{"compound": "trimethylsilyl chloride on clean Ni(100)", "system": "undissociated, 1.04 molecules/nm²", "method": "r2SCAN+rVV10", "remark": "at best metastable, as a reacted form is lower in r2SCAN+rVV10", "net Bader charge on the adsorbate [e]": 0.00, "work function change on adsorption [eV]": -1.34, "magnitude of the adsorbate's Hirshfeld spin moment [μB]": 0.03}
{"compound": "Pt(MeCp)Me3 adsorbed on Si(111), with one CH3 on each top Si atom", "system": "undissociated, 0.87 molecules/nm²", "method": "r2SCAN+rVV10", "net Bader charge on the adsorbate [e]": 0.00, "vacuum level shift on adsorption [eV]": -0.06}
{"compound": "SiN(CH3)2 adsorbed on Sc/Si-terminated ScSi(010) (axes c < a < b)", "method": "rev-vdW-DF2", "net Bader charge on the adsorbate [e]": -0.87, "work function change on adsorption (one adsorbate per 1.16 nm²) [eV]": 0.09, "highest harmonic wavenumber of the adsorbate [cm-1]": 3007}
{"compound": "Ir(EtCp)(chd) adsorbed on Ir(111) precovered with 5.6 CO per nm²", "system": "1.61 nm² cell, chd: 1,3-cyclohexadiene", "method": "rev-vdW-DF2", "net Bader charge on the adsorbate [e]": 0.44, "work function change on adsorption [eV]": -1.37, "highest harmonic wavenumber of the adsorbate [cm-1]": 3148}
{"compound": "AlH(CH3) on Al3Ti(110) with Al termination and an Br precoverage of 8.6 per nm²", "system": "1.4 nm² surface supercell", "method": "rev-vdW-DF2", "remark": "the surface itself rearranges; the layer rearranges into a lower form than its reference; an adsorbed state may be short-lived; the layer has a lower arrangement that the search missed; may include a further rebuilding of the surface", "net Bader charge on the adsorbate [e]": 0.89, "work function change on adsorption [eV]": -0.33, "highest harmonic wavenumber of the adsorbate [cm-1]": 3017}
{"compound": "iodine atom adsorbed on Ni/Si-terminated NiSi (111) with Ni precoverage of 7.8 per nm²", "system": "1.16 nm² surface supercell", "method": "rev-vdW-DF2", "net Bader charge on the adsorbate [e]": -0.28, "work function change on adsorption [eV]": 0.16, "highest harmonic wavenumber of the adsorbate [cm-1]": 130}
{"compound": "Ru/Si-terminated CsCl-type RuSi(110) precovered with 14.4 Si per nm², with SiH3CH3 adsorbed", "system": "0.97 nm² surface supercell", "method": "rev-vdW-DF2", "net Bader charge on the adsorbate [e]": -0.03, "work function change on adsorption [eV]": -0.01, "highest harmonic wavenumber of the adsorbate [cm-1]": 3021}
{"compound": "AlHI adsorbate on Al/Cu-terminated θ-phase CuAl2(101)", "method": "rev-vdW-DF2", "net Bader charge on the adsorbate [e]": -0.05, "work function change on adsorption (one adsorbate per 1.41 nm²) [eV]": 0.29, "highest harmonic wavenumber of the adsorbate [cm-1]": 1485}
{"compound": "Si2H6 adsorbed on Si-terminated NbSi2(10-12) precovered with 16.9 Nb per nm²", "system": "1.53 nm² cell", "method": "rev-vdW-DF2", "remark": "the surface itself rearranges; the layer rearranges into a lower form than its reference; an adsorbed state may be short-lived; it may split as it lands; the layer has a lower arrangement that the search missed; the layer is metastable", "net Bader charge on the adsorbate [e]": -1.11, "work function change on adsorption [eV]": 0.16, "highest harmonic wavenumber of the adsorbate [cm-1]": 2138}
{"compound": "SiH4 on the Si-terminated tetragonal WSi2(112) surface at an initial F coverage of 16.9 atoms/nm²", "system": "1.24 nm² surface supercell", "method": "rev-vdW-DF2", "remark": "the surface itself rearranges; the layer has a lower arrangement that the search missed; may include a further rebuilding of the surface", "net Bader charge on the adsorbate [e]": 0.03, "work function change on adsorption [eV]": -0.10, "highest harmonic wavenumber of the adsorbate [cm-1]": 2193}
{"compound": "RuF5 adsorbed on Ru(0001) precovered with 7.9 CO per nm²", "system": "1.02 nm² cell", "method": "rev-vdW-DF2", "net Bader charge on the adsorbate [e]": -1.40, "work function change on adsorption [eV]": 0.78, "highest harmonic wavenumber of the adsorbate [cm-1]": 615}
{"compound": "Al(CH3)2Cl on the CO-modified RuAl(100) slab (aluminum termination, initial CO surface density 11.2 per nm²)", "system": "1.07 nm² surface supercell", "method": "rev-vdW-DF2", "net Bader charge on the adsorbate [e]": 0.04, "work function change on adsorption [eV]": 0.10, "highest harmonic wavenumber of the adsorbate [cm-1]": 3026}